Computed values

## β-Si3N4 (0001) with surface densities of 6.0 nm⁻² for NH2 and 6.0 nm⁻² for NH, surface N atom (bonded to H and Si, and to Ge of the adsorbate; accepting an H bond from N; 0.1 Å below the adsorbate-free surface's top heavy atom) beside intact adsorbed GeCl4, at a coverage of 0.67/nm²
r2SCAN ΔSCF on r2SCAN+rVV10 geometries results
remark: its lab check passed, but had no case like this; a bond of the surface opens
core-level N 1s binding energy (from the vacuum level of the adsorbate-free surface, calibrated to one measured line): 401.31 eV
core-level N 1s binding-energy shift (relative to the substrate's own line): 0.89 eV
initial-state part of the N 1s shift (relative to the substrate's own line): 0.79 eV
final-state (screening) part of the N 1s shift (relative to the substrate's own line): 0.10 eV

## dried amorphous SiO2, with strained, exposed Si and 1.4 free OH per nm², N atom (in C2H6N; bonded to 2 C, and to Si of the surface) of reacted ZrCp(NMe2)3 (split into C9H17N2Zr (on O) and C2H6N (on Si)), coverage 0.69 per nm²
r2SCAN ΔSCF on r2SCAN+rVV10 geometries results
remark: its lab check passed, but had no case like this; one small patch, and a learned potential made the glass; the surface is metastable, as it has a lower form; other products may be lower
core-level N 1s binding energy (from the vacuum level of the adsorbate-free surface, calibrated to one measured line): 404.14 eV